DFT results

Ti$_3$Au gate on SiO$_2$ by r2SCAN (remark: a learned potential made the glass) => eWF 3.94 eV, Φ$_m$ of the separated electrode 3.68 eV, ideal work of separation with unrelaxed surfaces 2.16 J/m^2
Rh gate on HfO$_2$ by r2SCAN (remark: a learned potential made the glass; this method failed a lab check: effective work function on HfO₂) => eWF 4.67 eV
CdNb on amorphous Al2O3 by r2SCAN (remark: a learned potential made the glass; this method failed a lab check: effective work function on HfO₂) => eWF 3.85 eV
MgRe gate on Al$_2$O$_3$ by r2SCAN (remark: a learned potential made the glass; this method failed a lab check: effective work function on HfO₂) => eWF 3.45 eV
Hf3Ta on amorphous SiO2 by r2SCAN (remark: a learned potential made the glass) => eWF 3.71 eV, Φ$_m$ of the separated electrode 3.43 eV, ideal work of separation with unrelaxed surfaces 3.55 J/m^2
IrV gate on ZrO$_2$ by r2SCAN (remark: a learned potential made the glass; this method failed a lab check: effective work function on HfO₂) => eWF 4.32 eV
Be3Ti on amorphous HfO2 by r2SCAN (remark: a learned potential made the glass; this method failed a lab check: effective work function on HfO₂) => eWF 3.66 eV
VZn gate on SiO$_2$ by r2SCAN (remark: a learned potential made the glass) => eWF 3.93 eV, Φ$_m$ of the separated electrode 4.13 eV, ideal work of separation with unrelaxed surfaces 0.350 J/m^2
Co$_3$Hf gate on Al$_2$O$_3$ by r2SCAN (remark: a learned potential made the glass; this method failed a lab check: effective work function on HfO₂) => eWF 3.97 eV
CdRu gate on Al$_2$O$_3$ by r2SCAN (remark: a learned potential made the glass; this method failed a lab check: effective work function on HfO₂) => eWF 3.90 eV
Au$_3$Zn gate on SiO$_2$ by r2SCAN (remark: a learned potential made the glass) => eWF 4.42 eV, Φ$_m$ of the separated electrode 4.73 eV, ideal work of separation with unrelaxed surfaces 0.178 J/m^2
Os on amorphous ZrO2 by r2SCAN (remark: a learned potential made the glass; this method failed a lab check: effective work function on HfO₂) => eWF 4.46 eV
Ir$_3$Ru gate on Al$_2$O$_3$ by r2SCAN (remark: a learned potential made the glass; this method failed a lab check: effective work function on HfO₂) => eWF 5.00 eV
Au$_3$Cr gate on HfO$_2$ by r2SCAN (remark: a learned potential made the glass; this method failed a lab check: effective work function on HfO₂) => eWF 4.38 eV
HfPb gate on SiO$_2$ by r2SCAN (remark: a learned potential made the glass) => eWF 4.18 eV, Φ$_m$ of the separated electrode 4.27 eV, ideal work of separation with unrelaxed surfaces 0.075 J/m^2
In$_3$Hf gate on ZrO$_2$ by r2SCAN (remark: a learned potential made the glass; this method failed a lab check: effective work function on HfO₂) => eWF 3.96 eV
PtSc gate on SiO$_2$ by r2SCAN (remark: a learned potential made the glass) => eWF 3.64 eV, Φ$_m$ of the separated electrode 3.11 eV, ideal work of separation with unrelaxed surfaces 1.75 J/m^2
Hf$_3$Mo gate on SiO$_2$ by r2SCAN (remark: a learned potential made the glass) => eWF 3.61 eV, Φ$_m$ of the separated electrode 3.40 eV, ideal work of separation with unrelaxed surfaces 3.29 J/m^2
Ta$_3$Sb gate on HfO$_2$ by r2SCAN (remark: a learned potential made the glass; this method failed a lab check: effective work function on HfO₂) => eWF 4.06 eV
PtSi$_3$ gate on HfO$_2$ by r2SCAN (remark: a learned potential made the glass; this method failed a lab check: effective work function on HfO₂) => eWF 3.80 eV
Tl$_3$Ti gate on HfO$_2$ by r2SCAN (remark: a learned potential made the glass; this method failed a lab check: effective work function on HfO₂) => eWF 3.69 eV
AlSi gate on HfSiO$_4$ by r2SCAN (remark: a learned potential made the glass; this method failed a lab check: effective work function on HfO₂) => eWF 3.91 eV
Ba on amorphous HfSiO4 by r2SCAN (remark: a learned potential made the glass; this method failed a lab check: effective work function on HfO₂) => eWF 3.65 eV
Cu$_3$Cd gate on SiO$_2$ by r2SCAN (remark: a learned potential made the glass) => eWF 3.79 eV, Φ$_m$ of the separated electrode 4.08 eV, ideal work of separation with unrelaxed surfaces 0.199 J/m^2
MoPt gate on Al$_2$O$_3$ by r2SCAN (remark: a learned potential made the glass; this method failed a lab check: effective work function on HfO₂) => eWF 4.65 eV
Be$_3$Nb gate on ZrO$_2$ by r2SCAN (remark: a learned potential made the glass; this method failed a lab check: effective work function on HfO₂) => eWF 3.85 eV
LuV on amorphous ZrO2 by r2SCAN (remark: a learned potential made the glass; this method failed a lab check: effective work function on HfO₂) => eWF 3.59 eV
La$_3$Ni gate on ZrO$_2$ by r2SCAN (remark: a learned potential made the glass; this method failed a lab check: effective work function on HfO₂) => eWF 3.57 eV
Zr$_3$W gate on HfO$_2$ by r2SCAN (remark: a learned potential made the glass; this method failed a lab check: effective work function on HfO₂) => eWF 3.60 eV
LuTi on amorphous ZrO2 by r2SCAN (remark: a learned potential made the glass; this method failed a lab check: effective work function on HfO₂) => eWF 3.55 eV
Au$_3$Ba gate on ZrO$_2$ by r2SCAN (remark: a learned potential made the glass; this method failed a lab check: effective work function on HfO₂) => eWF 3.61 eV
W3Ba on amorphous Al2O3 by r2SCAN (remark: a learned potential made the glass; this method failed a lab check: effective work function on HfO₂) => eWF 3.25 eV